Simulation summary

| Crystal | Case | Functional | Remark | Bader effective charge of hafnium in the ground state [e] | Bader atomic charge q(Hf) in the core-hole final state, hole charge counted [e] |
|---|---|---|---|---|---|
| aminated monoclinic HfO2(001), with 3.8 bridging NH2 and 3.8 bridging OH per nm² | surface Hf atom (bonded to 5 O and N, and to N of the adsorbate; 1.2 Å below the adsorbate-free surface's top heavy atom) beside intact adsorbed aniline, coverage 0.95 per nm² | r2SCAN on r2SCAN+rVV10 geometries | the surface is metastable, as it has a lower form | 2.59 | 2.71 |